Computed values

crystal & space group & functional & energy relative to the P21/c phase [meV per atom] \\
\hline
cubic HfO2 & Fm-3m & MACE-MPA-0+D3(BJ) (machine-learned potential) & 55.06 \\